Computed values

According to HSE06 hybrid DFT, a (100) slab of Zn2In3 (ca. 11 Å thick) has an average DOS within approximately ±0.2 eV of the Fermi level of 0.377 states/eV per atom.
At the DFT (PBEsol) level, hydrogen at the oxygen position (4-fold site) in fergusonite YNbO4 (sublattice concentration 1/16) shows a total magnetic moment per cell of 0.999 μB and a maximum atom-resolved spin moment of 0.451 μB.
At the DFT (PBEsol) level, CePd2Al8 (C2/m) shows an E_form of -0.53 eV per atom.
At the r2SCAN meta-GGA level, Zr6ZnSb2 (P31m) shows an average DOS within approximately ±0.4 eV of the Fermi level of 0.664 states/eV per atom.